{"formula": "TaN(100) (cubic, clean, distorted)", "case": "surface Ta atom (bonded to 5 N, and to N of the adsorbate; 0.3 Å below the adsorbate-free surface's top heavy atom; Ta-N 2.08 to 2.45 Å, Ta-adsorbate N 1.93 Å) beside reacted W(NtBu)2(NMe2)2 (split into C10H24N3W (on N and Ta) and C2H6N (on Ta)), surface coverage 0.65 nm⁻²", "xc": "r2SCAN ΔSCF on r2SCAN+rVV10 geometries", "remark": "its lab check passed, but had no case like this; the thin slab distorts; the surface is metastable, as it has a lower form; the slab is probably too thin, so it may be 0.4 eV off; other products may be lower", "Ta 4f7/2 BE shift from the substrate signal [eV]": 0.64, "initial-state component of the Ta 4f7/2 binding energy shift with respect to the substrate line [eV]": 0.35, "final-state (screening) contribution to the Ta 4f7/2 binding energy shift from the substrate line [eV]": 0.29}